hydroxylated ($\bar{1}$11) surface of monoclinic HfO$_2$ with 2.3 terminal and 2.3 bridging OH groups per nm², C atom (in C5CrO5; bonded to O and Cr; C-O 1.15 Å, C-Cr 1.84 Å) of the adsorbed product of the step Cr(CO)6 → Cr(CO)5* + CO, adsorption density 0.76 nm⁻² by r2SCAN ΔSCF on r2SCAN+rVV10 geometries (remark: its lab check passed, but had no case like this; the product may have lower forms; less sure, as electrons probably drifted into a level that the hole pulls down) -> core-level C 1s binding energy (from the vacuum level of the adsorbate-free surface, calibrated to one measured line) 291.80 eV
α-cristobalite SiO$_2$(101) surface with 4.9 single silanol groups per nm², C atom (in C9H17N2O3Zr; bonded to 3 H and N; one of 4 alike) of the adsorbed product of the step O-Zr(C5H5)(NMe2)2* + O3 → O-Zr(NMe2)2(C5H5O3)* (earlier: ZrCp(NMe2)3 binds at O-H and loses NMe2 as HNMe2), adsorption density 0.61 nm⁻² by PBEsol ΔSCF on r2SCAN+rVV10 geometries (remark: its lab check passed, but had no case like this; the product may have lower forms) -> core-level C 1s binding energy (from the vacuum level of the adsorbate-free surface, calibrated to one measured line) 290.81 eV
pristine (0001) facet of α-phase Al$_2$O$_3$, C atom (in CO; bonded to O, and to Al of the surface) of the adsorbed product of the step CCTBA → CO* + C11H10Co2O5* (CCTBA dissociates at its Co-C bond), adsorption density 0.73 nm⁻² by r2SCAN ΔSCF on r2SCAN+rVV10 geometries (remark: its lab check passed, but had no case like this; the product may have lower forms; less sure, as electrons probably drifted into a level that the hole pulls down; functionals disagree widely) -> core-level C 1s binding energy (from the vacuum level of the adsorbate-free surface, calibrated to one measured line) 293.37 eV